Calculated properties

Formula; Space group; Case; Theory; Remark; Result
tetragonal Hf5Nb3C8; #123; +1.5% biaxial strain in the (100) plane, other dimensions held; DFT (LDA); -; N(E) within ~0.4 eV of EF 0.255 states/eV per atom
tetragonal LuCu4Al8; #139; -; rSCAN; -; N(E) within ~0.4 eV of EF 0.238 states/eV per atom
hexagonal NbMo2N3; #187; -; RPBE; -; N(E) within ~0.4 eV of EF 0.438 states/eV per atom
cubic Co3S4 (tricobalt tetrasulfide); #227; -0.75% uniaxial strain along [001]; DFT-PBEsol; -; "N(E) within ~0.4 eV of EF 0.593 states/eV per atom; strain energy per atom 0.308 meV/atom; uniaxial stress σ (positive in tension) -1.033 GPa"
Au2PdSn3; R-3c; -; DFT (LDA); -; N(E) within ~0.4 eV of EF 0.343 states/eV per atom
V2TaNbO8; Imm2; no spin; DFT-r2SCAN; -; N(E) within ~0.4 eV of EF 0.514 states/eV per atom
monoclinic WTiO4; #14; +1% uniaxial strain along [100]; DFT-PBE; -; "N(E) within ~0.4 eV of EF 0.555 states/eV per atom; strain energy per atom 0.432 meV/atom; uniaxial stress σ (positive in tension) 1.686 GPa"
orthorhombic Zr2Ni2ZnGe; #38; +1% uniaxial strain along [010]; DFT-PBEsol; -; "N(E) within ~0.4 eV of EF 1.027 states/eV per atom; largest on-site spin moment 0.001 Bohr magnetons"
trigonal Ti2Mo2SeTe7; #156; -2.4% biaxial strain in the (0001) plane; optB86b-vdW; -; N(E) within ~0.4 eV of EF 0.576 states/eV per atom
monoclinic Ti4S7Te; #6; +2% biaxial strain in the (001) plane, other dimensions held; PBE+D3(BJ); doubtful; N(E) within ~0.4 eV of EF 0.468 states/eV per atom
orthorhombic HfIr3Rh3As4; #38; +2% biaxial strain in the (100) plane, other dimensions held; DFT-r2SCAN; -; N(E) within ~0.4 eV of EF 0.500 states/eV per atom
orthorhombic Mo3TiSe8; #25; -; DFT (LDA); -; N(E) within ~0.4 eV of EF 0.354 states/eV per atom
orthorhombic Hf3Nb5C2N6; #38; +2% biaxial strain in the (001) plane; LAK; -; N(E) within ~0.4 eV of EF 0.316 states/eV per atom
monoclinic Pt7PdGeSi7; #6; +1.5% uniaxial strain along [001]; DFT-r2SCAN; -; "N(E) within ~0.4 eV of EF 0.265 states/eV per atom; strain energy per atom 1.863 meV/atom; uniaxial stress σ (positive in tension) 2.696 GPa"
Cu2SSe; P3m1; +1.5% uniaxial strain along [0001], other dimensions held; DFT-PBE; -; "N(E) within ~0.4 eV of EF 0.353 states/eV per atom; strain energy per atom 1.503 meV/atom; uniaxial stress σ (positive in tension) 1.888 GPa"
trigonal TaSiC2; #156; -; RPBE; -; N(E) within ~0.4 eV of EF 0.309 states/eV per atom
V3Co4NiSi4; Pm; -1.6% biaxial strain in the (001) plane; DFT-PBE; -; "N(E) within ~0.4 eV of EF 0.929 states/eV per atom; spin polarization near EF 4.19 %; largest on-site spin moment 0.691 Bohr magnetons; strain energy per atom 5.940 meV/atom; average in-plane stress (σxx + σyy)/2 (tensile > 0) -5.116 GPa"
cubic TaSTe; #216; -; revPBE; doubtful; N(E) within ~0.4 eV of EF 0.657 states/eV per atom
rhombohedral Ti8C5; #166; -0.5% biaxial strain in the (11-20) plane; DFT-PBEsol; -; "N(E) within ~0.4 eV of EF 0.498 states/eV per atom; strain energy per atom 0.722 meV/atom; average in-plane stress (σxx + σyy)/2 (tensile > 0) -1.991 GPa"
orthorhombic TaVS5; #25; -; DFT-PBE; -; "N(E) within ~0.4 eV of EF 0.590 states/eV per atom; spin polarization near EF 18.57 %; largest on-site spin moment 0.581 Bohr magnetons"
monoclinic Ga6N5As; #8; -; DFT-PBEsol; -; N(E) within ~0.4 eV of EF 0.048 states/eV per atom
monoclinic Pd2Pt6GeSi7; #6; -; DFT-r2SCAN; -; N(E) within ~0.4 eV of EF 0.251 states/eV per atom
orthorhombic Mn2FeCo3Ni6; #25; -; DFT-PBE; -; "N(E) within ~0.4 eV of EF 1.075 states/eV per atom; spin polarization near EF -17.63 %; largest on-site spin moment 3.059 Bohr magnetons"
Cu2NiO4; Imma; -; RPBE; -; N(E) within ~0.4 eV of EF 0.659 states/eV per atom